r²SCAN run on L12 scandium trialuminide finished: mean density of states in a window of roughly ±0.4 eV centred on EF = 0.301 states/eV per atom
PBEsol run on TaVCN (P-6m2) finished: B0 = 268 GPa
PET-OMat-S (machine-learned potential) run on AuAg2In (P-6m2) finished: mean atomic volume = 19.4 Å^3/atom
WC run on rocksalt strontium monoxide finished: computed energy band gap = 3.21 eV; vs lab value: band gap 5.7 eV